formula; space group; case; functional; remark; result; lab value
TaNbO₅; Pm; neutral point defect Liᵢ, vs. pure elements, 28 atoms/cell; MACE-MPA-0 (machine-learned potential); doubtful; ΔEf -1.99 eV; -
BiSb₅Te₉; Cm; isolated sheet, 1-layer; rev-vdW-DF2; -; direction-averaged hole mass mh (harmonic mean) 0.508 m_0; -
WSSe; -; neutral S-on-Se antisite in a sheet, 36-atom cell; DFT-PBEsol; doubtful; CBM depth below vacuum 4.02 eV; -
wurtzite AlP; P63mc; (10-10) surface, 6.7 Å film; HSE06@PBE; -; CBM depth below vacuum 3.70 eV; -
Pt3NiSi4; Pmc21; -; DFT-PBEsol; -; average DOS within approximately ±0.4 eV of the Fermi level 0.264 states/eV per atom; -
1T-hafnium disulfide; P3̄m1; isolated sheet, 4L; PBE+D3(BJ); -; direction-averaged hole mass mh (harmonic mean) 2.437 m_0; -
Ge₃SSeTe; P3m1; -; DFT-PBEsol; -; E_form -0.19 eV/atom; -
MoGeSi(010); Cmmm; 16.2-Å-thick slab; DFT-PBE; -; specific surface energy 1.64 J m-2; -
FeCo₆Pt; P4/mmm; neutral point defect Vac_{Co} (next to 8 Co and 4 Pt), vs. pure elements, 32 atoms/cell; SevenNet-0 (machine-learned potential); -; ΔEf 0.58 eV; -
Hf3Zr3N4O6; Cm; C substituting for N (site 4 of 4), 1 in 8; DFT-PBE; -; "theoretical max. energy gap near EF 2.015 eV; theoretical energy separation between the highest filled and lowest empty states 0.153 eV"; -
RuIr; R-3m; (11-20) surface, 9.4 Å film; DFT-PBEsol; -; average DOS within approximately ±0.2 eV of the Fermi level 1.203 states/eV per atom; -
PtPdTe₄(001); P2₁/c; 6.6-Å-thick slab; DFT-PBEsol; -; "average nearest-neighbour interatomic distance 2.680 Å; film thickness t from the outermost nuclear positions 5.093 Å; minimum atomic pair distance r_min 2.665 Å"; -
ordered In₀.₅Al₀.₅N; P3m1; -; HSE06@PBE; -; theoretical band gap 1.94 eV; In0.5Al0.5N (alloy, wurtzite, P63mc): optical gap = 2.56 eV (film, sputtered on sapphire, degenerate n-type 10^20-10^21 cm-3, Burstein-Moss shifted)
C54 titanium disilicide(110); Fddd; 8.2-Å-thick slab; DFT-PBEsol; -; theoretical band gap 0.00 eV; bulk TiSi2 (face-centred orthorhombic, Fddd): band gap = 0 eV (a metal, no gap)
W3Mo2; C2/m; (001) surface, 10.0 Å film; DFT-PBEsol; -; average DOS within approximately ±0.2 eV of the Fermi level 0.709 states/eV per atom; -
HfSnSSe3; P3m1; Br substituting for Se (site 2 of 3), 8.33% Br; WC; doubtful; "net spin magnetisation per cell 0.005 Bohr magnetons; maximum local spin moment 0.001 Bohr magnetons"; -